crystal	symmetry	case	functional	electron work function [eV]
cesium potassium arsenide (CsKAs)	P6_3/mmc	(0001) surface	r²SCAN+rVV10	1.75